Calculations on Sb8Te9 (space group R-3m) with r2SCAN+rVV10 yield a mean Bader basin volume (Sb) of 27.6 Å³ and a mean Bader basin volume (Te) of 36.9 Å³. Calculations on Ca4Pd3Cu (space group Pmm2) with DFT-r2SCAN yield an elastic constant (C11) of 65.8 GPa, an elastic constant (C12) of 41.3 GPa, an elastic constant (C13) of 31.7 GPa, an elastic constant (C22) of 76.3 GPa, an elastic constant (C23) of 43.0 GPa and an elastic constant (C33) of 76.5 GPa. With r2SCAN+U, we obtain for Cs4RbPu3O12 (space group I4/mmm) an electrons per atom (filled shells, Pu 5f) of 4.8, a band centre from the valence band top (filled shells, Pu 5f) of -1.87 eV, an electrons per atom (filled shells, O 2p) of 4.6 and a band centre from the valence band top (filled shells, O 2p) of -2.33 eV. Calculations on Na3ScMo2O6 (space group C2/m) with r2SCAN+U yield a net magnetic moment of 0.00 μB/atom. With r2SCAN+U, we obtain for Rb3Co(NO3)Cl4 (space group Pnma) a largest spin moment within a sphere of 2.58 μB and a best other order less best altermagnet of -0.3 meV per magnetic atom. With r2SCAN shifted to the HSE06 gap, we obtain for TlScS2 (space group P63/mmc) a refractive index at 589 nm (across c) of 2.89 and a refractive index at 589 nm (along c) of 3.00. Calculations on Sr2LaRuO6 (space group P21/c) with DFT-r2SCAN yield a volume of 14.7 Å³/atom. With DFT-r2SCAN, we obtain for Ca4Cu2Zn3 (space group C2/m) a width of hyperbolic range of 0.00 eV and a mean interband ε2 from 800 to 2500 nm of 44. With DFT-r2SCAN, we obtain for NaPd3H2 (space group Cmmm) an elastic constant (C11) of 209 GPa, an elastic constant (C12) of 79.1 GPa, an elastic constant (C22) of 158 GPa, an elastic constant (C23) of 81.2 GPa, an elastic constant (C33) of 228 GPa and an elastic constant (C44) of 38.4 GPa. Calculations on Sr4Ca3MnO8 (space group R-3m) with r2SCAN+U yield a formation energy of -2.95 eV/atom. Calculations on Zr2Co3Si (space group P63/mmc) with DFT-r2SCAN yield a resistivity times mean free path along worst axis of 20.7 ×10⁻¹⁶ Ω m². With DFT-r2SCAN, we obtain for WNi6Rh (space group I4/mmm) an absorption of a small sphere in water (400 to 700 nm) of 9.4 μm²/μm³ and an absorption of a small sphere in water (700 to 1350 nm) of 2.8 μm²/μm³. Calculations on BaCuInSn2 (space group Imm2) with DFT-r2SCAN yield a states at the Fermi level per eV per atom of its element (Ba 5d) of 0.23, a states at the Fermi level per eV per atom of its element (Cu 3d) of 0.062, a states at the Fermi level per eV per atom of its element (In 5s) of 0.053, a states at the Fermi level per eV per atom of its element (In 5p) of 0.29, a states at the Fermi level per eV per atom of its element (Sn 5s) of 0.046 and a states at the Fermi level per eV per atom of its element (Sn 5p) of 0.30. Calculations on Cs2SeBr2F4 (space group I4/mmm) with r2SCAN+rVV10 yield an electrons per atom (filled shells, F 2p) of 5.5 and a band centre from the valence band top (filled shells, F 2p) of -4.07 eV. Calculations on SrAsH (space group R3m) with r2SCAN shifted to the HSE06 gap yield a refractive index at 589 nm (across c) of 2.86 and a refractive index at 589 nm (along c) of 2.70. With r2SCAN+rVV10 shifted to the HSE06 gap, we obtain for C2H8Li2N10O3 (space group P-1) an onset of direct absorption at 1 per μm of 5.25 eV, a computed onset above band gap of 0.05 eV, an onset of direct absorption at 10 per μm of 5.46 eV, a direct absorption at 589 nm of 0.00 per μm and an efficiency of an ideal solar cell 0.5 μm thick by direct absorption of 0.0 %. With r2SCAN+U+rVV10, we obtain for Mg2MnI6 (space group P-31m) an electron mass (in the ab plane) of 0.87 m_e and an electron mass (along c) of 12 m_e. With r2SCAN+rVV10, we obtain for C12H9ClN2S (space group P-1) a mean Bader basin volume (C) of 9.9 Å³, a mean Bader basin volume (H) of 6.7 Å³, a mean Bader basin volume (N) of 13.1 Å³, a mean Bader basin volume (S) of 26.4 Å³ and a mean Bader basin volume (Cl) of 32.9 Å³. Calculations on TiIr4Al3 (space group I4/mmm) with DFT-r2SCAN yield a formation energy of -1.04 eV/atom. With DFT-r2SCAN, we obtain for Ba2PdPt3 (space group R-3m) a bulk modulus of 107 GPa. With DFT-r2SCAN, we obtain for La5Ag4Ga (space group P4/mmm) an electrons per atom (filled shells, La 5d) of 2.2, a band centre from the Fermi level (filled shells, La 5d) of -1.77 eV, an electrons per atom (filled shells, La 4f) of 0.1, a band centre from the Fermi level (filled shells, La 4f) of -1.39 eV, an electrons per atom (filled shells, Ag 4d) of 9.7 and a band centre from the Fermi level (filled shells, Ag 4d) of -5.07 eV. With r2SCAN+U, we obtain for La2NiScO6 (space group P21/c) a field gradient Vzz (La) of -11.0 ×10²¹ V/m², a field gradient's asymmetry (La) of 0.19, a quadrupole coupling size (La) of 54.7 MHz, a highest NQR line (La) of 11.7 MHz, a field gradient Vzz (Ni) of -5.79 ×10²¹ V/m² and a field gradient's asymmetry (Ni) of 0.04. With DFT-r2SCAN, we obtain for Cr5Ir6Si (space group Immm) a nearest neighbours (Ir–Si) of 2.48 Å, a nearest neighbours (Cr–Ir) of 2.54 Å and a nearest neighbours (Cr–Cr) of 2.67 Å. Calculations on Sc5Zr (space group Cm) with DFT-r2SCAN yield a mean Bader basin volume (Sc) of 19.8 Å³ and a mean Bader basin volume (Zr) of 45.7 Å³.